Computed values

compound & case & theory & remark & harmonic wavenumber [1/cm] \\
\hline
α-cristobalite SiO2(101) with 4.9 single silanols per nm² & band of the bend of OH bonded to Si (mixed with the Si-O stretch of OH bonded to Si; the higher in wavenumber of 2 such; one mode per cell) at the reacting site after the step O-H* + HfCl4 → O-HfCl3* + HCl, 1.6 nm² cell & r2SCAN+rVV10 & such values missed their lab check in r2SCAN+rVV10; the product may have lower forms & 910 \\